At the optB88-vdW level, a Hf dopant on a La site (Hf_{La}) (8-fold site) in La₅CuBi₃ [P6₃/mcm, hexagonal] (substitution level 1/20) shows a DOS within ~0.4 eV of E_F of 0.954 states/eV per atom. According to DFT (r2SCAN), a neutral Zr vacancy (V_{Zr}) in Hf₃ZrP₄ [P3m1, trigonal] (32-atom host supercell) has a DOS within ~0.4 eV of E_F of 0.324 states/eV per atom. At the DFT (LDA) level, a Si dopant on an In site (Si_{In}) in La₃InGe [Fmmm, orthorhombic] (substitution level 1/6) shows a DOS within ~0.4 eV of E_F of 0.891 states/eV per atom. According to DFT (PBEsol), a neutral Pt vacancy (12-fold site) in CaPt5Sb [P-1] (42-atom cell) has a DOS within ~0.4 eV of E_F of 0.581 states/eV per atom. According to DFT (r2SCAN), Y2MnAuC [P4/mmm] has a DOS within ~0.4 eV of E_F of 0.457 states/eV per atom and a maximum atom-resolved spin moment of 3.156 μ_B. At the hybrid DFT (HSE06) level, a B dopant on a C site (B_{C}) in Y₄CTe₂ [P1̄, triclinic] (substitution level 1/5) shows a DOS within ~0.4 eV of E_F of 0.489 states/eV per atom. At the DFT (r2SCAN) level, a neutral Si vacancy (site 2 of 3) in Ge3Si3C2 [Pmm2] (32-atom cell) shows a DOS within ~0.4 eV of E_F of 0.137 states/eV per atom. According to SCAN+rVV10, Ba3SrMg4 [P4/mmm] has a DOS within ~0.4 eV of E_F of 0.939 states/eV per atom. At the DFT (r2SCAN) level, neutral antisite Sn on the Ge sublattice (Sn_{Ge}) (site 5 of 7) in SnGe₁₁ [Pmm2, orthorhombic] (24-atom host supercell) shows a DOS within ~0.4 eV of E_F of 0.030 states/eV per atom. According to DFT (LDA), In₄GaAs₃N₂ [C2/m, monoclinic] has a DOS within ~0.4 eV of E_F of 0.362 states/eV per atom. According to r²SCAN+SOC, Cu₉GaAl₂ [P4/mmm, tetragonal] has a DOS within ~0.4 eV of E_F of 0.280 states/eV per atom. According to hybrid DFT (HSE06), Pt₂In₃ [P3̄m1, trigonal] has a DOS within ~0.4 eV of E_F of 0.194 states/eV per atom. According to r²SCAN+rVV10, neutral interstitial H (Hᵢ) in In₅AlN₂As₄ [P3m1, trigonal] (36-atom host supercell) has a DOS within ~0.4 eV of E_F of 0.104 states/eV per atom. At the DFT (LDA) level, Ta₃Nb₅Co₈ [Cm, monoclinic] shows a DOS within ~0.4 eV of E_F of 0.810 states/eV per atom. According to rev-vdW-DF2, HfSn2S2TeSe3 [Cm] has a DOS within ~0.4 eV of E_F of 0.242 states/eV per atom and a mixing enthalpy with respect to Cm HfSn₂S₂Se₄ and Cm HfSn₂S₂Te₄ of -3.037 meV/atom. According to DFT (PBEsol), Cu substituting for Ru in Mo3Ru [Pm-3n] (1 in 8) has a DOS within ~0.4 eV of E_F of 1.025 states/eV per atom. According to hybrid DFT (HSE06), Cu₈GaAl₂ [P1̄, triclinic] has a DOS within ~0.4 eV of E_F of 0.226 states/eV per atom. According to DFT (r2SCAN), a neutral Ge vacancy (V_{Ge}) (site 1 of 3) in Sr₂Ir₃AgGe₄ [C222, orthorhombic] (30-atom host supercell) has a DOS within ~0.4 eV of E_F of 0.552 states/eV per atom. At the DFT (PBEsol) level, a neutral Pt vacancy (V_{Pt}) in Ta₄FePt [P4/mcc, tetragonal] (24-atom host supercell) shows a DOS within ~0.4 eV of E_F of 1.010 states/eV per atom. According to MS2, Ti₂WAgAl₈ [P4mm, tetragonal] has a DOS within ~0.4 eV of E_F of 0.549 states/eV per atom, a spin polarization P close to the Fermi level of 0.23 % and a maximum atom-resolved spin moment of 0.241 μ_B. At the DFT (PBEsol) level, a vanadium dopant on a Nb site in Z phase (NbCrN) (12.5% V-doped) shows a DOS within ~0.4 eV of E_F of 0.414 states/eV per atom. At the OFR2 level, a Cu dopant on a Ni site (Cu_{Ni}) (next to 12 Ni) in CoNi₇ [Fm3̄m, cubic] (substitution level 1/28) shows a DOS within ~0.4 eV of E_F of 1.306 states/eV per atom, a spin polarization P close to the Fermi level of -72.15 %, a net magnetic moment of the simulation cell (spin only) of 24.35 μ_B and a maximum atom-resolved spin moment of 1.773 μ_B. At the vdW-DF-cx level, Ru₅CoAl₆ [P4/mmm, tetragonal] shows a DOS within ~0.4 eV of E_F of 0.718 states/eV per atom. At the DFT (r2SCAN) level, a Sn dopant on an Ir site (Sn_{Ir}) in YIrAsO [P4/nmm, tetragonal] (substitution level 1/8) shows a DOS within ~0.4 eV of E_F of 0.254 states/eV per atom. At the DFT (PBEsol) level, a neutral Ca vacancy (V_{Ca}) in CaCu₄In [F4̄3m, cubic] (24-atom host supercell) shows a DOS within ~0.4 eV of E_F of 0.479 states/eV per atom. At the hybrid DFT (HSE06) level, Ta₂RuPt [I4/mmm, tetragonal] shows a DOS within ~0.4 eV of E_F of 0.580 states/eV per atom. At the BEEF-vdW level, a neutral Mo vacancy (V_{Mo}) in TaW₂Mo [Fm3̄m, cubic] (32-atom host supercell) shows a DOS within ~0.4 eV of E_F of 0.600 states/eV per atom. According to r²SCAN+SOC, a Zn dopant on a Ru site (Zn_{Ru}) (site 2 of 2) in nine-layer rhombohedral barium ruthenate (substitution level 1/6) has a DOS within ~0.4 eV of E_F of 0.585 states/eV per atom. According to BEEF-vdW, a Ni dopant on a Cu site (Ni_{Cu}) in TiIr₂Cu [P4/mmm, tetragonal] (substitution level 1/8) has a DOS within ~0.4 eV of E_F of 0.790 states/eV per atom. According to HISS, YTi₂Ni₉ [R3̄m, rhombohedral] has a DOS within ~0.4 eV of E_F of 0.590 states/eV per atom. According to DFT (PBEsol), orthorhombic yttrium orthoferrite [Pnma, orthorhombic] has a DOS within ~0.4 eV of E_F of 0.642 states/eV per atom, a spin polarization P close to the Fermi level of -55.78 % and a maximum atom-resolved spin moment of 2.389 μ_B. At the r²SCAN+rVV10 level, a neutral O vacancy in Ba2YHfO6 [Fm-3m] (40-atom cell) shows a DOS within ~0.4 eV of E_F of 0.609 states/eV per atom.